AgZnGaTe3 (P-4)
functional: r²SCAN+rVV10
change of the mean refractive index with pressure: -14.60 10⁻³ per GPa
largest stress-optic coefficient: 46.29 per TPa
largest acousto-optic figure of merit for longitudinal sound: 72.01 10⁻¹⁵ s³/kg
largest Brillouin figure n⁷p²/ρv: 388 10⁻⁹ m² s/kg